Q: What does PBE0-D3(BJ)//ωB97X-D3(BJ) give for the gas-phase ion-pair formation e⁻ + Zr(vinyl)(NMe2)3 → Zr(NMe2)3⁺ + C2H3⁻ + e⁻ (remark: not checked against measurements)?
A: The thermodynamic threshold energy at 0 K is 8.07 eV.